crystal, space group, case, method, remark, result
AlC2GeNb4, P-6m2, "bismuth replacing germanium, dopant: Bi, 25%", OFR2, -, electronic density of states near the Fermi level (within about 0.4 eV) 0.444 states/eV per atom
Sc4RuCo intermetallic, I422, "neutral scandium antisite on the cobalt site, 24 atoms/cell", HSE03, -, electronic density of states near the Fermi level (within about 0.4 eV) 0.848 states/eV per atom
HfRe3S4Te4, R3m, "neutral tellurium antisite on the rhenium site, 24 atoms/cell", optB86b-vdW, -, electronic density of states near the Fermi level (within about 0.4 eV) 0.471 states/eV per atom
Ta2IrGa3, P63/mmc, "Zr substituting for Ta, 1 in 12", HSE06, -, electronic density of states near the Fermi level (within about 0.4 eV) 0.414 states/eV per atom
TiMn2Al intermetallic, Fm-3m, "indium replacing aluminum, 1 of 8 replaced", rMS-RPBEl, doubtful, electronic density of states near the Fermi level (within about 0.4 eV) 0.563 states/eV per atom; spin polarization near the Fermi level -76.75 %; total spin magnetic moment of the cell 23.85 Bohr magnetons; max. atomic spin moment m_s 1.976 Bohr magnetons
VMoPt14, P4/mmm, -, HSE06, -, electronic density of states near the Fermi level (within about 0.4 eV) 0.700 states/eV per atom; spin polarization near the Fermi level 7.88 %; max. atomic spin moment m_s 1.899 Bohr magnetons
SrPt5Sb, P-1, -, HISS, -, electronic density of states near the Fermi level (within about 0.4 eV) 0.457 states/eV per atom
Sc2Pd5Au5 intermetallic, C2/m, -, MS-PBEl, -, electronic density of states near the Fermi level (within about 0.4 eV) 0.318 states/eV per atom